Simulation summary

## Al2WV3C2 (P3m1, no. 156)
HSE12 results
density of states within about 0.4 eV of the Fermi level: 0.387 states/eV per atom

## Mo2TiWSe8 (Cm, no. 8)
r²SCAN+D3(BJ) results
density of states within about 0.4 eV of the Fermi level: 0.323 states/eV per atom

## InZnZr4 (C2/m, no. 12), (100) slab, film thickness 14.6 Å
PBEsol results
density of states within about 0.2 eV of the Fermi level: 1.223 states/eV per atom

## AlPdPt2 (Fmmm, no. 69)
r²SCAN-L results
density of states within about 0.4 eV of the Fermi level: 0.556 states/eV per atom

## Cu3Pd2Y2 (C2/m, no. 12), (100) slab, film thickness 8.9 Å
PET-MAD-S 1.6 (machine-learned potential) results
surface energy: 1.30 J/m2

## MnGe4Se5, film with its surfaces parallel to the (100) planes, ~9 Å thick, outermost Ge replaced by Sn
PBEsol results
calculated band gap: 0.29 eV

## TiP2O6F2 (P-3, no. 147)
HSE06+D3 results
volume: 13.0 Å³/atom

## K4CsH5 (C2/m, no. 12)
GAM results
hole mass (harmonic mean over directions): 1.712 m_e